Computed values

Formula  Space group  Case  Theory  Result
orthorhombic AuAg5La2Ca  #38  -  r2SCAN+D4+SOC  density of states within about 0.4 eV of the Fermi energy 0.625 states/eV per atom
orthorhombic VMo2WSe8  #25  -  DFT-LDA  density of states within about 0.4 eV of the Fermi energy 0.362 states/eV per atom
monoclinic Al6Co5  #12  Co-site Pt (PtCo) (14-fold site), on 1 of 15 sublattice sites  HSE06 hybrid DFT  density of states within about 0.4 eV of the Fermi energy 0.255 states/eV per atom
Rh2In5  C2/m  neutral In vacancy (14-fold site), 28-atom cell  DFT (PBEsol)  density of states within about 0.4 eV of the Fermi energy 0.344 states/eV per atom
hexagonal Mn3GeSn2  #191  Sn-site Sb (SbSn), on 1 of 12 sublattice sites  DFT (PBEsol)  density of states within about 0.4 eV of the Fermi energy 0.699 states/eV per atom; spin polarization near the Fermi level -0.67 %; cell spin magnetic moment 38.29 μB; largest local spin magnetic moment μ_spin 2.274 μB
orthorhombic Rh2Mo  #62  -  DFT-LDA  density of states within about 0.4 eV of the Fermi energy 0.693 states/eV per atom
hexagonal AlPtHf  #190  Pt-site Ni (NiPt) (9-fold site), on 1 of 12 sublattice sites  HSE06 hybrid DFT  density of states within about 0.4 eV of the Fermi energy 0.285 states/eV per atom
tetragonal InZnBa2  #139  -  DFT (PBEsol)  density of states within about 0.4 eV of the Fermi energy 0.726 states/eV per atom; G_H 16.41 GPa; Hill-averaged Young's modulus 40.58 GPa; elastic tensor component C11 51.04 GPa; elastic tensor component C12 7.55 GPa; elastic tensor component C13 18.39 GPa